Computed values

Within PBEsol+SOC, tetragonal FeNi2RuY4 [I4/mmm] (remark: doubtful: it includes the strain energy of another functional's geometry) is found to have an energy of mixing from Y2RuNi and Y2FeNi in the P4/mmm structure of -12.11 meV/atom.